Q: What does PBEsol give for the (010) surface of monoclinic ZrTiO₄ (#11) (slab thickness = 7.2 Å)?
A: The ionisation energy is 7.14 eV.

Q: What does r2SCAN give for the (110) surface of Cd2SSe (P4/mmm) (8.3 Å film)?
A: The ionisation energy is 5.28 eV.

Task: estimate the PBE result for the (100) surface of monoclinic Mg₃Zn₂O₅ (#12) (slab thickness = 12.8 Å).
Answer: ionisation energy 3.80 eV

Task: estimate the HSE06@PBE result for the (100) surface of orthorhombic GeSnO₄ (#65) (slab thickness = 6.5 Å).
Answer: ionisation energy 9.52 eV

Task: estimate the r2SCAN result for the (10-10) surface of w-BN (slab thickness = 4.4 Å).
Answer: ionisation energy 5.93 eV

Q: What does rev-vdW-DF2 give for a two-dimensional (2D) nanosheet of rhombohedral SnBiSbTe₄ (#160) (layer count 1)?
A: The ionisation energy is 5.17 eV.

Q: What does HSE06 give for S_Se (q = 0) (site 4 of 7) in a sheet of Sn₄SSe₇ (cell size N_atoms = 36) (remark: doubtful)?
A: The ionisation energy is 6.68 eV.

Q: What does LDA give for a sheet of In4Te2SeS (Cm) (2 layers) (remark: doubtful)?
A: The ionisation energy is 5.22 eV.

Q: What does PBEsol give for the (010) surface of orthorhombic ZrGeO₄ (#65) (slab thickness = 16.7 Å)?
A: The ionisation energy is 7.16 eV.

Task: estimate the r2SCAN+rVV10 result for a (010)-cut slab of V₂O₅ (thickness ~12 Å, Se replacing the outermost O atoms).
Answer: ionisation energy 6.41 eV

Q: What does r2SCAN give for the (10-11) surface of hexagonal La2O2S (P-3m1) (9.3 Å film)?
A: The ionisation energy is 5.00 eV.

Task: estimate the PBE result for the (11-20) surface of LiNbO3-type LiTaO₃ (slab thickness = 10.4 Å).
Answer: ionisation energy 6.66 eV

Task: estimate the r2SCAN result for the (11-20) surface of hexagonal CaCuP (#194) (slab thickness = 4.0 Å).
Answer: ionisation energy 3.84 eV

Task: estimate the PBEsol result for the (0001) surface of GaAlO3 (R-3) (13.3 Å film).
Answer: ionisation energy 6.65 eV

Task: estimate the PBE+D2 result for a two-dimensional (2D) nanosheet of rhombohedral NiClBr (#160) (layer count 1) (remark: doubtful).
Answer: ionisation energy 5.87 eV

Q: What does PBE give for the (11-20) surface of trigonal SrZn₂As₂ (#164) (slab thickness = 6.4 Å)?
A: The ionisation energy is 3.88 eV.